crystal, symmetry, system, functional, remark, result
ZrTiSi₄, F222, -, DFT-PBE, -, electronic density of states near the Fermi level (within about 0.4 eV) 0.347 states/eV per atom
La2PdPt3Ga3Al3, P3m1, -, revTPSS, -, electronic density of states near the Fermi level (within about 0.4 eV) 0.415 states/eV per atom
InGaNAs, P3m1, "Vac_{N}⁰ defect, 36-atom supercell", DFT-PBE, -, electronic density of states near the Fermi level (within about 0.4 eV) 0.147 states/eV per atom
BaTaNb₂O₆, Amm2, -, DFT-r2SCAN, -, electronic density of states near the Fermi level (within about 0.4 eV) 0.282 states/eV per atom
TaRu₂Al, P4/mmm, "Mo_{Ta} defect, sublattice concentration 1/8", DFT-r2SCAN, -, electronic density of states near the Fermi level (within about 0.4 eV) 0.252 states/eV per atom; near-EF spin polarization 18.03 %; total magnetic moment per cell 1.886 Bohr magnetons; max. atomic spin moment ms 0.952 Bohr magnetons
NbW₂MoSe₈, Pmm2, "S_{Se} defect (site 1 of 4), sublattice concentration 1/16", PBE+D3(BJ), -, electronic density of states near the Fermi level (within about 0.4 eV) 0.281 states/eV per atom
HfTiN2, Pmmm, "C substituting for N (next to 2 Hf and 4 Ti), under +0.5% of biaxial strain in the (100) plane ({110} on the underlying cubic axes), 1 in 16", DFT-PBEsol, -, electronic density of states near the Fermi level (within about 0.4 eV) 0.382 states/eV per atom
MgAg₂Cd, Fm3̄m, "Vac_{Ag}⁰ defect, 32-atom supercell", DFT-PBEsol, -, electronic density of states near the Fermi level (within about 0.4 eV) 0.294 states/eV per atom
CoCuBC, Amm2, "Ru_{Co} defect, sublattice concentration 1/8", DFT-PBEsol, -, electronic density of states near the Fermi level (within about 0.4 eV) 0.543 states/eV per atom
TaMoS₄, P6̄m2, "Sb_{Ta} defect, 25% Sb doping", r2SCAN+rVV10, -, electronic density of states near the Fermi level (within about 0.4 eV) 0.194 states/eV per atom
Si₃GeSn₂, Imm2, -, DFT-PBEsol, -, electronic density of states near the Fermi level (within about 0.4 eV) 0.130 states/eV per atom
BaAlGe, P6̄m2, -, r2SCAN+rVV10, -, electronic density of states near the Fermi level (within about 0.4 eV) 0.486 states/eV per atom
Nb₄As₃P, Cm, "C_{P} defect, sublattice concentration 1/6", rev-vdW-DF2, -, electronic density of states near the Fermi level (within about 0.4 eV) 0.359 states/eV per atom
MnSb₂Se₄, P1̄, "Vac_{Se}⁰ defect (site 4 of 4), 28-atom supercell", optB86b-vdW, not the ground state, electronic density of states near the Fermi level (within about 0.4 eV) 0.208 states/eV per atom; total magnetic moment per cell 19.72 Bohr magnetons; max. atomic spin moment ms 4.208 Bohr magnetons
ThIrGa, P31m, "Ag_{Ir} defect (next to 3 Ga and 6 Th), sublattice concentration 1/9", DFT-PBEsol, -, electronic density of states near the Fermi level (within about 0.4 eV) 0.603 states/eV per atom
NiTeSe, P3m1, "S substituting for Te, 1 in 9", DFT (LDA), -, electronic density of states near the Fermi level (within about 0.4 eV) 0.485 states/eV per atom